Computed values

| Compound | Symmetry | System | Functional | Remark | Net spin on all the Cr atoms [electrons] | Net spin on all the O atoms [electrons] | Net spin on all the Sr atoms [electrons] | Net spin on all the Ti atoms [electrons] |
|---|---|---|---|---|---|---|---|---|
| tetragonal SrTiO3 | I4/mcm, no. 140 | Cr_Ti, -1 charge state, S = 3/2, symmetry close to C1 | DD-PBE0 on HSE06 geometries | some of the distortion may be the host's own; its structure isn't quite that of the measured centre | 2.72 | 0.17 | 0.01 | 0.10 |